First-principles data

* CH6F6N3As (space group R-3m, No. 166): LDA theoretical energy band gap 2.96 eV
* AlCuCo3Ti (space group Amm2, No. 38): EAM (force field) average volume per atom 12.9 Å³/atom
* CdZn2CuLa3Si2 (space group Amm2, No. 38): PET-MAD-S 1.6 (machine-learned potential) bulk modulus 62 GPa
* WCo2Si3 (space group P-4m2, No. 115): PBEsol ΔEf -0.44 eV per atom
* Sn5CdTe6 (space group C2/m, No. 12), biaxially strained by +3% in the (001) plane, cell otherwise fixed: HSE06 theoretical energy band gap 0.00 eV
* CaSiSe3 (space group Pm-3m, No. 221): HISS frequency of the lowest Γ-point optical mode (negative values denote imaginary frequencies) -151.5 cm⁻¹
* CuMoFe2Pt4 (space group P4/mmm), +0.75% biaxial strain in the (001) plane: CHGNet 0.3.0 (machine-learned potential) average volume per atom 14.4 Å³/atom
* Ni3Pd2Fe2 (space group C2/m, No. 12), biaxially strained by +1.6% in the (001) plane, cell otherwise fixed: PET-OMat-S (machine-learned potential) energy difference ΔE with respect to the unstrained lattice 3.814 meV/atom, average in-plane normal stress (+ tensile, − compressive) -0.159 GPa